orthorhombic Br4 Li2 Mg1 (Cmmm, No. 65) by HSE06 → theoretical energy gap 5.84 eV
cubic Ga1 Si1 Zr6 (Pm-3, No. 200) by HSE06 → theoretical energy gap 0.00 eV
hexagonal Ge1 Ir3 Pt3 Si2 (P-62m, No. 189) by r2SCAN+SOC → theoretical energy gap 0.00 eV
Sc2Si3 (Fdd2) by HSE06 → theoretical energy gap 0.00 eV
Zn4SSeTe2 (I-42m) by PBEsol → theoretical energy gap 0.93 eV
orthorhombic Pt1 Rb2 Se2 (Immm, No. 71), +2.4% isotropic strain within the (100) plane by LDA → theoretical energy gap 0.82 eV
tetragonal Ti1 Zn1 Zr1 (P4/nmm, No. 129) by HSE06 → theoretical energy gap 0.00 eV
trigonal In2 N3 Sc1 (P-3m1, No. 164), -2.25% isotropic strain within the (0001) plane by LDA → theoretical energy gap 1.19 eV